Simulation summary

Y$_2$AuGe$_2$ [C2/m, no. 12] by DFT (r2SCAN) => Y 4d partial density of states at the Fermi level per eV per Y atom 0.77, Au 5d partial density of states at the Fermi level per eV per Au atom 0.10, Ge 4s partial density of states at the Fermi level per eV per Ge atom 0.026, Ge 4p partial density of states at the Fermi level per eV per Ge atom 0.25
BaPd$_2$InSb [P4/nmm, no. 129] by DFT (r2SCAN) => worst-axis resistivity scaling figure of merit ρ$_0$ × λ 19.8 ×10⁻¹⁶ Ω m²
V$_3$O$_5$F [P$\bar{1}$, no. 2] by r²SCAN+U => formation energy -2.60 eV per atom
CrPo$_2$ [Pnnm, no. 58] by r²SCAN+rVV10 => formation energy -0.11 eV per atom
Na$_2$TlScBr$_6$ [R3, no. 146] by r²SCAN+rVV10 => cell volume per atom 30.8 Å^3/atom
Ca$_2$Mg$_5$Ag$_3$ [Cmc2$_1$, no. 36] by DFT (r2SCAN) => average partial charge on calcium by Bader partitioning 1.34 e, average partial charge on magnesium by Bader partitioning 1.12 e, average partial charge on silver by Bader partitioning -2.75 e
SrAu$_5$Ga [I$\bar{4}$m2, no. 119] by DFT (r2SCAN) => Sr 4d partial density of states at the Fermi level per eV per Sr atom 0.48, Au 5d partial density of states at the Fermi level per eV per Au atom 0.078, Ga 4s partial density of states at the Fermi level per eV per Ga atom 0.11, Ga 4p partial density of states at the Fermi level per eV per Ga atom 0.40
Cu$_4$NiSe$_4$ [I$\bar{4}$2m, no. 121] by DFT (r2SCAN) => average partial charge on copper by Bader partitioning 0.46 e, average partial charge on nickel by Bader partitioning 0.44 e, average partial charge on selenium by Bader partitioning -0.57 e
Nb$_4$Rh$_3$Ir [Pmmm, no. 47] by DFT (r2SCAN) => C$_{abs}$/V of a small sphere in water (400–700 nm) 9.3 μm²/μm³, C$_{abs}$/V of a small sphere in water (700–1350 nm) 5.3 μm²/μm³
Sc(H$_2$PO$_4$)$_3$ [R3c, no. 161] by DFT (r2SCAN) => energy above hull (E$_{hull}$) 0.0 meV/atom, cohesive energy (E$_{coh}$) 4.87 eV per atom, mass density 2.16 g/cc
NaCuTiS$_3$ [Pnma, no. 62] by DFT (r2SCAN) => bulk modulus 47 GPa
CdAl$_2$Br$_6$Cl$_2$ [P$\bar{3}$, no. 147] by hybrid DFT (HSE06) => calculated E$_g$ (direct) 4.35 eV, calculated E$_g$^SOC 4.25 eV
monoclinic ReO2 [P21/c] by DFT (r2SCAN) => formation energy -1.56 eV per atom; vs experiment: formation enthalpy = -432.6 kJ/mol (monoclinic, 298 K)
FrSi(P$_2$O$_7$)F [P2$_1$, no. 4] by DFT (r2SCAN) => calculated E$_g$ 5.88 eV
CeIr$_2$P$_2$ [P4/nmm, no. 129] by DFT (r2SCAN) => bulk modulus 189 GPa
C$_6$H$_{18}$ClN$_3$O$_7$S [P31c, no. 159] by r²SCAN+rVV10 => N-site V$_{zz}$ 2.40 ×10²¹ V/m², η$_Q$(N) 0.13, N NQCC (absolute value) 1.18 MHz, highest N NQR frequency 0.927 MHz, S-site V$_{zz}$ 1.03 ×10²¹ V/m², η$_Q$(S) 0.00
Ba$_2$N$_2$Se [C2/c, no. 15] by hybrid DFT (HSE06) => calculated E$_g$ (direct) 1.48 eV
intermetallic RbK3Na2Bi2 [P3m1, trigonal] by r²SCAN+rVV10 shifted to the HSE06 gap => calculated absorption onset relative to the band gap 0.20 eV, threshold energy for direct absorption of 10 per micrometer 1.83 eV, coefficient of direct absorption for 589 nm light 33 per μm, theoretical maximum power conversion efficiency of a 0.5 μm thick solar cell from direct absorption 9.3 %
HfS2 [P21/m] by r²SCAN with spin–orbit coupling => valence-band spin-splitting energy 0.00 meV, valence-band spin-splitting strength α$_v$ 0.00 eV Å, conduction-band spin splitting Δ$_c$ 0.00 meV, spin-splitting coefficient α for conduction electrons 0.00 eV Å
CaAu2GaGe [P4/nmm] by DFT (r2SCAN) => shear modulus G 23.7 GPa, Young's modulus 65.1 GPa, Poisson's ratio 0.38, mass density 9.45 g/cc, bulk modulus −V(∂P/∂V) 86.0 GPa, A$_U$ 0.37
Mg$_4$Rh$_2$PdAg [R$\bar{3}$m, no. 166] by DFT (r2SCAN) => imaginary part of the interband dielectric function at 3 eV 8.8, imaginary part of the interband dielectric function at 5 eV 3.7
ZrCuSiAs [P4/nmm, no. 129] by DFT (r2SCAN) => As 4s electron count per atom (filled states) 1.6, occupied As 4s band centre relative to E$_F$ -12.21 eV, As 4p electron count per atom (filled states) 3.9, occupied As 4p band centre relative to E$_F$ -4.24 eV
Sc$_6$NpO$_{12}$ [R$\bar{3}$, no. 148] by r²SCAN+U => unsigned on-site spin magnetic moment (Np, w/ SOC) 0.96 μB, total spin magnetization with SOC 0.94 μB per formula unit
ilesite (MnSO$_4$·4H$_2$O) by r²SCAN+U+rVV10 => density-of-states mass of conduction electrons 0.51 m_e, N$_C$ (300 K) 9e+18 per cm³, gap to the next-higher conduction band in the same spin channel 0.69 eV, hole effective mass 15 m_e, m$_{dh}$* 12 m_e, N$_v$ at 300 K 1e+21 per cm³